Computed values

formula; space group; theory; result
Ca6MgNi; R-3m; DFT (r2SCAN); "principal component of the electric field gradient at the calcium site -1.49 ×10²¹ V/m²; (Vxx − Vyy)/Vzz at the Ca site 0.63; size of the Ca NMR quadrupolar coupling CQ 1.47 MHz; highest ν_NQR(Ca) 0.302 MHz; principal component of the electric field gradient at the magnesium site 0.29 ×10²¹ V/m²; (Vxx − Vyy)/Vzz at the Mg site 0.00"
Rb2KCeBr6; P21/c; r²SCAN+U; "principal component of the electric field gradient at the rubidium site -1.62 ×10²¹ V/m²; (Vxx − Vyy)/Vzz at the Rb site 0.86; size of the Rb NMR quadrupolar coupling CQ 5.22 MHz; highest ν_NQR(Rb) 2.91 MHz; principal component of the electric field gradient at the potassium site 0.37 ×10²¹ V/m²; (Vxx − Vyy)/Vzz at the K site 0.72"
Sb2O2S; P2_1/m; r²SCAN+rVV10; "principal component of the electric field gradient at the sulfur site -15.2 ×10²¹ V/m²; (Vxx − Vyy)/Vzz at the S site 0.13; size of the S NMR quadrupolar coupling CQ 25.5 MHz; highest ν_NQR(S) 12.8 MHz"
YHf2Co9; R-3m; DFT (r2SCAN); "principal component of the electric field gradient at the yttrium site 5.48 ×10²¹ V/m²; (Vxx − Vyy)/Vzz at the Y site 0.00; principal component of the electric field gradient at the hafnium site 6.42 ×10²¹ V/m²; (Vxx − Vyy)/Vzz at the Hf site 0.00; size of the Hf NMR quadrupolar coupling CQ 523 MHz; highest ν_NQR(Hf) 112 MHz"
SrPdCuZn; R3m; DFT (r2SCAN); "principal component of the electric field gradient at the zinc site 7.88 ×10²¹ V/m²; (Vxx − Vyy)/Vzz at the Zn site 0.00; size of the Zn NMR quadrupolar coupling CQ 23.2 MHz; highest ν_NQR(Zn) 6.97 MHz"
AcCoH6; R-3m; DFT (r2SCAN); "principal component of the electric field gradient at the actinium site 14.7 ×10²¹ V/m²; (Vxx − Vyy)/Vzz at the Ac site 0.00; principal component of the electric field gradient at the cobalt site -2.61 ×10²¹ V/m²; (Vxx − Vyy)/Vzz at the Co site 0.00; size of the Co NMR quadrupolar coupling CQ 26.6 MHz; highest ν_NQR(Co) 5.69 MHz"
Ba3AlAs3; Pnma; r²SCAN+rVV10; "principal component of the electric field gradient at the aluminum site -1.58 ×10²¹ V/m²; (Vxx − Vyy)/Vzz at the Al site 0.31; size of the Al NMR quadrupolar coupling CQ 5.60 MHz; highest ν_NQR(Al) 1.65 MHz"
ordered Ba0.5Ca0.5Pt2; F-43m; DFT (r2SCAN); "principal component of the electric field gradient at the barium site 0.00 ×10²¹ V/m²; principal component of the electric field gradient at the calcium site 0.00 ×10²¹ V/m²"
NaLu(SeO4)2; C2/m; DFT (r2SCAN); "principal component of the electric field gradient at the sodium site -0.98 ×10²¹ V/m²; (Vxx − Vyy)/Vzz at the Na site 0.43; size of the Na NMR quadrupolar coupling CQ 2.46 MHz; highest ν_NQR(Na) 1.27 MHz; principal component of the electric field gradient at the lutetium site -7.57 ×10²¹ V/m²; (Vxx − Vyy)/Vzz at the Lu site 0.04"
TaC10N2H10Cl4; C2/m; r²SCAN+rVV10; "principal component of the electric field gradient at the nitrogen site -4.89 ×10²¹ V/m²; (Vxx − Vyy)/Vzz at the N site 0.14; size of the N NMR quadrupolar coupling CQ 2.42 MHz; highest ν_NQR(N) 1.89 MHz; principal component of the electric field gradient at the tantalum site 24.8 ×10²¹ V/m²; (Vxx − Vyy)/Vzz at the Ta site 0.30"
Sc3O3(AsO4); R3m; DFT (r2SCAN); "principal component of the electric field gradient at the scandium site -4.02 ×10²¹ V/m²; (Vxx − Vyy)/Vzz at the Sc site 0.48; size of the Sc NMR quadrupolar coupling CQ 21.4 MHz; highest ν_NQR(Sc) 4.47 MHz; principal component of the electric field gradient at the arsenic site 5.18 ×10²¹ V/m²; (Vxx − Vyy)/Vzz at the As site 0.00"
NiCoSe4; P2_1/c; DFT (r2SCAN); "principal component of the electric field gradient at the nickel site -1.47 ×10²¹ V/m²; (Vxx − Vyy)/Vzz at the Ni site 0.41; size of the Ni NMR quadrupolar coupling CQ 5.77 MHz; highest ν_NQR(Ni) 2.97 MHz; principal component of the electric field gradient at the cobalt site -2.06 ×10²¹ V/m²; (Vxx − Vyy)/Vzz at the Co site 0.52"